orthorhombic CaCu2O3 (calcium copper oxide) (space group Pmmn), scandium dopant on a copper site, 12.5% Sc / PBEsol (remark: doubtful: it relaxed to a cell whose proportions differ from the given one's by over 8%) / N(E) within ~0.4 eV of E_F 0.315 states/eV per atom
trigonal PbSrTeO6 (space group P312) / HSE06 / theoretical width of the largest electronic gap close to E_F 3.357 eV / theoretical energy gap between occupied and unoccupied states 3.357 eV
orthorhombic Al3P2As (space group Cmc2_1), tin dopant on an aluminum site (site 2 of 3), 1 in 36 / PET-MAD-S 1.6 (machine-learned potential) / substitution energy E_sub 1.19 eV
Ti2PdCu2Zn2 (space group R-3m), (10-11) surface, 3.6 Å film / PBEsol+SOC / net magnetization 0.20 μB/atom
monoclinic BSF (space group P2_1/m), neutral vacant fluorine site, 24-atom cell, from the pure elements / LDA (remark: doubtful: it includes the strain energy of another functional's geometry) / formation energy E_f 6.17 eV
VP2O7 (space group C2/c), Fe substituting for V, 1 in 4 / HSE06 (remark: doubtful) / theoretical width of the largest electronic gap close to E_F 1.724 eV
NbRu2Fe (space group P4/mmm), (110) surface, 6.6 Å film / LDA (VWN) (remark: doubtful: it includes the strain energy of another functional's geometry) / surface energy per unit area 2.64 J/m2
orthorhombic intermetallic La5Pt2Sn (space group Fmmm), neutral antisite lanthanum on the platinum sublattice (site 1 of 2), 32-atom cell, from the pure elements / r²SCAN / formation energy E_f 3.57 eV
tetragonal Nb2FeB2 (niobium iron boride) (space group P4/mbm) / OFR2 / net magnetization 0.36 μB/atom
Co2CuAl4 (space group I4/mmm) / EAM (force field) / volume 14.2 Å³ per atom
Zr3Ru2Si4 (space group C2/m), (010) surface, 8.0 Å film / PBEsol / work function φ 4.37 eV
Pd2Au2AgCu2 (space group C2/m), (001) surface, 11.8 Å film / HSE06 / theoretical energy band gap 0.00 eV
hexagonal intermetallic Mo4Co3 (space group P6/mmm), vanadium dopant on a molybdenum site (14-fold site), 6.25% V / HSE06 / N(E) within ~0.4 eV of E_F 0.643 states/eV per atom
NiCuS4 (space group C2/c), sheet, 1 layer / r2SCAN+rVV10 / work function φ 5.13 eV
monoclinic CdHg2Zn2Te5 (cadmium mercury zinc telluride) (space group C2), (100) surface, 15.0 Å film / AM05 / theoretical energy band gap 0.89 eV
trigonal VMo2CrN4 (vanadium molybdenum chromium nitride) (space group P3m1) / PBEsol+DMFT / maximum PM-phase persistent d-shell moment 0.635 Bohr magnetons / maximum equal-time d-shell moment 1.987 Bohr magnetons